{"formula": "Na2NiIO6", "sg": "P1, #1", "xc": "r2SCAN+U", "formation energy [eV/atom]": -1.13}
{"formula": "ordered CrBr0.5Cl1.5", "sg": "Pm, #6", "xc": "r2SCAN+rVV10", "net magnetic moment [μB/atom]": 0.00}
{"formula": "MgAs4", "sg": "P41212, #92", "xc": "HSE06 hybrid DFT", "calculated band gap [eV]": 1.47}
{"formula": "K2Ag2GeS4", "sg": "Fddd, #70", "xc": "HSE06 hybrid DFT", "calculated band gap [eV]": 2.80}